DFT results

At the r²SCAN+SOC level, the (1 0 1) facet of PtCaBa (space group P4/nmm, tetragonal) (12.2 Å thick) shows a theoretical band-gap energy of 0.00 eV.
At the HSE06 level, a neutral Pb antisite on the Cd site in PbCdK2O4 (space group P2/m, monoclinic) (32-atom supercell, elemental reference states) (remark: doubtful: it includes the strain energy of another functional's geometry) shows an energy of formation of 1.03 eV.
At the HISS level, the (1 0 0) facet of PdSr3P4 (space group Immm, orthorhombic) (11.5 Å thick) shows a work function φ of 3.55 eV.
At the HSE06 level, Al2Ga2YLa (space group P-3m1, trigonal) shows a density of states within about 0.4 eV of the Fermi energy of 0.421 states/eV per atom.
At the PBEsol level, Bi substituting for Sb in Ti6CSb (space group R-3, rhombohedral) (sublattice concentration 1/4) shows a substitution energy E_sub of 0.96 eV.
According to PBEsol, Pb2SnS2Te (space group P-3m1) has a K0 of 54 GPa.
At the LDA level, the (1 0 0) facet of Zr2HfCa3N6 (space group C2/m, monoclinic) (7.0 Å thick) (remark: doubtful: it includes the strain energy of another functional's geometry) shows a specific surface energy of 1.24 J m-2.
According to r²SCAN, Al3CuNiPdZrHf2 (space group Pm, monoclinic) has a ΔEf of -0.64 eV atom⁻¹.